compound & system & method & remark & result \\
\hline
Mo(110)-(2×1) with 0.5 ML of O in threefold hollow sites & surface Mo atom (bonded to O and 10 Mo, and to Cl of the adsorbate; 1.1 Å below the adsorbate-free surface's top heavy atom; one of 2 alike) beside reacted SiH2Cl2 (split into ClH2Si (on O) and Cl (on Mo)), coverage 0.89 per nm² & RPBE ΔSCF on r²SCAN+rVV10 geometries & its lab check passed, but had no case like this; other products may be lower & core-level Mo 3d5/2 binding energy (from the Fermi level, calibrated to one measured line) 228.06 eV; core-level Mo 3d5/2 binding-energy shift (relative to the substrate's own line) 0.16 eV \\
monoclinic HfO₂(010) film with Mo(110) top and bottom electrodes and 5.6 × 10¹⁴ cm⁻² of extra oxygen & mean line of the regular Mo atoms inside the electrode in a stack & r²SCAN ΔSCF & one small model of the interface & core-level Mo 3d5/2 binding energy (from the Fermi level, calibrated to one measured line) 228.13 eV \\
amorphous Al₂O₃ capacitor with Mo(110) electrodes and 6.2 excess O atoms per nm² & Mo atom (bonded to 1 H at 1.89 Å, 1 O at 2.14 Å and 6 Mo at 2.61 to 3.21 Å; bonded to the added H; in the electrode's outer plane) at interstitial H (1.1 Å outside the electrode's outer plane) in a stack & LAK ΔSCF on r²SCAN geometries & atoms' shifts narrowly missed their lab check; one small model of the interface; the stack has a lower, rebuilt form & core-level Mo 3d5/2 binding energy (from the Fermi level, calibrated to one measured line) 228.24 eV; core-level Mo 3d binding-energy shift (relative to the mean line inside the electrode without the defect) 0.13 eV \\
pristine Ru(0001) & Mo atom (in ClMoO2; bonded to 2 O and Cl, and to Ru of the surface) of the adsorbed product of the step MoO2Cl2 → MoO2Cl* + Cl*, coverage 0.99 per nm² & RPBE ΔSCF on r²SCAN+rVV10 geometries & its lab check passed, but had no case like this; its calibration, in a metal, may not carry over; the product may have lower forms; less sure for a transition metal in a compound & core-level Mo 3d5/2 binding energy (from the Fermi level, calibrated to one measured line) 229.25 eV \\